DFT results

We ran PBEsol on orthorhombic La2RuPtSi6 (space group Amm2, No. 38) and found that its mean bond length at the Ru site for 5-fold coordination is 2.347 angstrom.